Task: estimate the transition-state theory on r2SCAN+rVV10 with PBEsol's prefactor result for an isolated Mn atom adsorbed at the B-type ledge of Ru(0001) (triangular microfacet geometry) (remark: this method missed its lab check on barriers; the program warned about an electronic state; the slab's magnetism may be an artefact).
Answer: per-path rate constant for adatom hopping on the terrace at 25 °C 6.3e+09 s⁻¹, per-path rate constant for adatom hopping on the terrace at 100 °C 2.1e+10 s⁻¹ and per-path rate constant for adatom hopping on the terrace at 250 °C 8.3e+10 s⁻¹

Q: What does transition-state theory on r2SCAN+rVV10 give for a single Bi adatom at a B step (with a triangular microfacet) of Au(111) (remark: this method missed its lab check on barriers; only a scale, as the barrier is under 3 kT)?
A: The per-path rate constant for adatom hopping on the terrace at 250 °C is 1.7e+11 s⁻¹ and the per-path rate constant for adatom hopping on the terrace at 400 °C is 2.9e+11 s⁻¹.